DFT results

low-density a-InGaZnO4 model with ρ = 4.75 g·cm⁻³, O atom (bonded to 1 In, 1 Ga and 1 Zn; 2.72 Å from the defect) at an O vacancy (charge +2; the missing O was bonded to 1 In and 2 Ga; nearest metals In at 2.5 Å, Ga at 2.6 Å, Ga at 2.8 Å, Zn at 3.3 Å and Zn at 3.3 Å)
functional: r2SCAN
remark: such values missed their lab check; a learned potential made the glass
C_Q(¹⁷O): 5.41 MHz
quadrupolar asymmetry parameter η_Q: 0.19

bare Ru(0001) surface, reaction SiH3(NiPr2) → SiH2(NiPr2)* + H* (SiH3(NiPr2) = (diisopropylamino)silane) at a full inhibitor layer of (dimethylamino)trimethylsilane (bound by SiMe3(NMe2) → SiC5H14N* + ½ H2; 1.9 per nm²), less one molecule per cell,, 1.57 nm² cell, gas at 10 Pa
functional: transition-state theory on optB88-vdW//r2SCAN+rVV10
remark: not checked against measurements; an upper limit; with estimated vibrations
log10(r_net / s⁻¹) per site at 150 °C, competing reactions neglected: 4.3
log10(r_net / s⁻¹) per site at 250 °C, competing reactions neglected: 4.3
log10(r_net / s⁻¹) per site at 350 °C, competing reactions neglected: 4.3